Simulation summary

Task: estimate the optB88-vdW result for rhombohedral BiSbSe2Te in #160.
Answer: formation enthalpy -0.24 eV/atom

Task: estimate the DFT-PBEsol result for monoclinic ordered Ge0.4Si0.6 in #12.
Answer: formation enthalpy 0.01 eV/atom

Q: What does AM05 give for rhombohedral MgSnBi2 in #160 (remark: doubtful: it includes the strain energy of another functional's geometry)?
A: The formation enthalpy is 0.06 eV/atom.

Task: estimate the DFT-PBEsol result for trigonal TiSnSe in #156.
Answer: formation enthalpy -0.61 eV/atom

Task: estimate the DFT (LDA) result for monoclinic Hf2GeSi3N8 in #8 (remark: doubtful: it includes the strain energy of another functional's geometry).
Answer: formation enthalpy -1.36 eV/atom

Q: What does PET-OMAD-S (machine-learned potential) give for orthorhombic Cd2ZnS2Se in #44?
A: The formation enthalpy is -0.66 eV/atom.

Task: estimate the DFT-PBEsol result for tetragonal CoNiCu in #107.
Answer: formation enthalpy 0.06 eV/atom

Q: What does MACE-MPA-0 (machine-learned potential) give for SiGeN2O in Cc?
A: The formation enthalpy is -1.19 eV/atom.

Task: estimate the AM05 result for Ca3Ag3AsP2 in P-62m.
Answer: formation enthalpy -0.79 eV/atom

Q: What does PBE+D3(BJ) give for monoclinic Sn2TeSSe2 in #10?
A: The formation enthalpy is -0.31 eV/atom.

Task: estimate the SevenNet-l3i5 (machine-learned potential) result for rhombohedral ordered Ga1.5Al0.5O3 in #146.
Answer: formation enthalpy -2.11 eV/atom

Q: What does DFT-PBE give for rhombohedral ZrSn3S8 in #166 (remark: doubtful: it includes the strain energy of another functional's geometry)?
A: The formation enthalpy is -0.60 eV/atom.

Q: What does DFT-PBE give for monoclinic InAl3As3Sb in #8 (remark: doubtful: it includes the strain energy of another functional's geometry)?
A: The formation enthalpy is -0.32 eV/atom.

Task: estimate the PBE+D3(BJ) result for Bi2Te3-type In2Te3.
Answer: formation enthalpy -0.25 eV/atom
In the lab, In2Te3 (F-43m) shows a formation enthalpy of -47 kcal/mol (298 K).

Q: What does r2SCAN+rVV10 give for Y3NiPd2Al3 in P-6?
A: The formation enthalpy is -0.80 eV/atom.

Task: estimate the DFT-PBEsol result for cubic Cs2NbSbO6 in #225.
Answer: formation enthalpy -1.93 eV/atom

Task: estimate the DFT-PBE result for PbSnSTe in R3m (remark: doubtful: it includes the strain energy of another functional's geometry).
Answer: formation enthalpy -0.37 eV/atom

Task: estimate the PET-OMAD-S (machine-learned potential) result for monoclinic Ga4N3As in #8.
Answer: formation enthalpy -0.26 eV/atom

Q: What does DFT-PBEsol give for NaLaTe2 in R-3m?
A: The formation enthalpy is -1.36 eV/atom.

Task: estimate the DFT-PBEsol result for trigonal ordered Hg0.5Zn0.5Se in #156.
Answer: formation enthalpy -0.40 eV/atom

Q: What does DFT-PBE give for CsCl-type RuSi in #221?
A: The formation enthalpy is -0.63 eV/atom.
As measured, RuSi (phase not stated) has a formation enthalpy of -15.9 kcal/mol (298 K).

Q: What does LAK give for tetragonal RbK2AuO in #123?
A: The formation enthalpy is -0.99 eV/atom.

Q: What does DFT-PBEsol give for CaHfS3 in Pnma?
A: The formation enthalpy is -1.82 eV/atom.

Q: What does PET-OMat-S (machine-learned potential) give for hexagonal LiPd in #187?
A: The formation enthalpy is -0.44 eV/atom.